crystal & space group & case & method & remark & result \\
\hline
Co1 Ni4 Pd1 Pt2 Si4 & I4mm, tetragonal & - & HSE06 hybrid DFT & - & heat of formation -0.63 eV atom⁻¹ \\
Ir3Ni & Pmmm & (110) surface, 6.5 Å film & DFT (PBEsol) & - & DOS near EF (about ±0.2 eV) 1.520 states/eV per atom \\
Y2VIrRh2 & C2/m & - & r2SCAN meta-GGA & - & calculated density 9.799 g/cc; average distance from each atom to its closest neighbor 2.663 Å; cell length a 8.539 Å; b-axis length 5.563 Å; unit-cell edge length c 5.074 Å; conventional unit cell angle β 118.2 deg \\
Hf1 S2 Se2 Ta1 & Cm, monoclinic & Bi on the Se site (Bi_Se) (next to 3 Ta), 1 of 12 replaced & r2SCAN+D3(BJ) & - & cell length a 13.77 Å; b-axis length 3.553 Å; unit-cell edge length c 12.32 Å; avg. dopant–NN distance (3 neighbors) 2.876 Å; atomic volume change ΔΩ/Ω0 1.252 % \\
Cd3 Pb1 Se1 Te3 & Pmm2, orthorhombic & neutral Pb vacancy (V_Pb), supercell size: 32 atoms, reference: pure elements & HSE06 hybrid DFT & - & ΔEf 1.78 eV \\
Sr2Au4Ge3As & P-4m2 & neutral Au vacancy (site 1 of 3), 30-atom cell, from the pure elements & HSE06 hybrid DFT & doubtful: it includes the strain energy of another functional's geometry & ΔEf 1.08 eV \\
La1 Mg8 Sb6 & R-3, rhombohedral & - & PET-OMat-S (machine-learned potential) & without LO-TO splitting & maximum zone-center phonon frequency (no LO-TO splitting) 248 1/cm \\
Ag2HgSiSe3Te & Cm & - & HSE06 hybrid DFT & - & calculated bandgap 0.78 eV \\
Hg4 Mg1 Se1 Te4 & Imm2, orthorhombic & (100) face, 4.6-Å-thick slab & MGGAC & - & electron affinity 3.52 eV \\
Cu2 Hg1 S2 Se2 Si1 & P1, triclinic & - & r2SCAN meta-GGA & - & cell length a 5.609 Å; b-axis length 5.618 Å; unit-cell edge length c 6.575 Å; calculated density 5.764 g/cc; average distance from each atom to its closest neighbor 2.278 Å; Si–neighbour distance averaged over the 4 closest atoms 2.225 Å \\
PdAu3Al & C2/m & neutral Pd-on-Au antisite (next to 4 Al, 8 Au and 1 Pd), 30-atom cell & r2SCAN meta-GGA & - & mean outward NN displacement Δr around the defect -0.026 Å; maximum host-atom displacement 0.057 Å \\
RbLi2SbBr6 & R-3 & Pb substituting for Sb, 1 in 4 & AM05 & doubtful: the moment doesn't fit the electron count, so bands are partly filled on this k-mesh & total spin moment ms of the cell 0.720 μ_B; highest spin magnetic moment among all atomic sites 0.101 μ_B \\
ScIn2N3 & Immm & Cd substituting for In, 1 in 10 & r2SCAN+SOC & - & calculated widest band gap in the vicinity of the Fermi level 1.282 eV; calculated occupied-unoccupied gap 0.000 eV \\
Cu2InSn & Pmmn & (001) surface, 7.1 Å film & DFT-LDA & doubtful: it includes the strain energy of another functional's geometry & E_surf 0.98 J/m² \\
Cu1 Nb2 Ti1 & P4mm, tetragonal & (110) face, 9.2-Å-thick slab & r2SCAN+rVV10 & - & DOS near EF (about ±0.2 eV) 1.003 states/eV per atom \\
Hf1 S1 Se1 & C2/m, monoclinic & two-dimensional crystal, thickness of 5 layers & mTASK & - & calculated minimum direct band gap 1.705 eV \\
Au4 Ba1 In6 & P-6m2, hexagonal & Ag on the In site (Ag_In) (11-fold site), 1 of 18 replaced & r2SCAN meta-GGA & doubtful & substitution energy E_sub 0.13 eV \\
Br3 In1 Tl1 & R3, rhombohedral & Pb on the In site (Pb_In) (site 2 of 2), 1 of 6 replaced & DD-r2SCANH & - & calculated widest band gap in the vicinity of the Fermi level 0.747 eV; calculated occupied-unoccupied gap 0.000 eV \\
As3 Cu1 Ge2 & Cm, monoclinic & Se on the As site (Se_As) (next to 2 Cu and 2 Ge), 1 of 15 replaced & HSE06 hybrid DFT & doubtful: it includes the strain energy of another functional's geometry & substitution energy E_sub 0.13 eV \\
Zr8Bi & I4/mmm & neutral Bi interstitial, 27-atom cell & r2SCAN+SOC & - & DOS near EF (about ±0.4 eV) 1.014 states/eV per atom \\
Br2 S2 Zr1 & - & two-dimensional crystal & BEEF-vdW & - & calculated widest band gap in the vicinity of the Fermi level 1.650 eV; calculated occupied-unoccupied gap 1.650 eV \\
AgMnSe2 & P-3m1 & - & HSE06 hybrid DFT & - & DOS near EF (about ±0.2 eV) 0.287 states/eV per atom; spin polarisation in the vicinity of the Fermi level 99.93 %; highest spin magnetic moment among all atomic sites 4.356 μ_B \\
Be2 Hf1 & P6/mmm, hexagonal & (11-20) face, 3.8-Å-thick slab & r2SCAN+SOC & doubtful: it includes the strain energy of another functional's geometry & E_surf 2.55 J/m² \\
Y8NSe3S3 & R-3m & neutral Se vacancy, 30-atom cell, from the pure elements & r2SCAN meta-GGA & - & ΔEf 4.28 eV \\